r2SCAN+rVV10 gives KGdGeS4 (P21) a one-dimensional r.m.s. amplitude of vibration of potassium atoms at 0 K of 0.070 angstrom, a one-dimensional r.m.s. amplitude of vibration of gadolinium atoms at 0 K of 0.037 angstrom, a one-dimensional r.m.s. amplitude of vibration of germanium atoms at 0 K of 0.042 angstrom and a one-dimensional r.m.s. amplitude of vibration of sulfur atoms at 0 K of 0.056 angstrom.

HSE06 gives tetragonal Ba2YO3F (P4/nmm, tetragonal) an optical dielectric constant of 3.30, a refractive index (RI) of 1.82, a linear birefringence of 0.021, a R (below E_g) of 0.084 and an electronic dipole polarizability of 13.5 Å³ per formula unit.

r2SCAN + spin-orbit coupling predicts that electron transport in monoclinic Cu2CdGeTeS3 (Cm, monoclinic) (remark: The undoped crystal's own electrons and holes change the coefficient by 10 μV/K or more up to 10¹⁸ per cm³ at 600 K and up to 10¹⁹ at 900 K, and the second set's often at heavier doping and lower temperature too. Those values hang on the gap, and on giving electrons and holes the same relaxation time. r2SCAN usually makes a gap too narrow. HSE06 gives these bands a gap of 1.17 eV) has a maximum power factor per unit relaxation time (PF/τ) for Seebeck magnitudes ≥ 100 μV/K at 300 K of 1.3 ×10¹⁰ W/(m K² s), a maximum power factor per unit relaxation time (PF/τ) for Seebeck magnitudes ≥ 100 μV/K at 600 K of 6.5 ×10¹⁰ W/(m K² s) and a maximum power factor per unit relaxation time (PF/τ) for Seebeck magnitudes ≥ 100 μV/K at 900 K of 19 ×10¹⁰ W/(m K² s).

r2SCAN+rVV10 gives tetragonal Sr2CuO2I2 (I4/mmm, tetragonal) a specific heat c_v at 298 K of 0.305 J/(g K).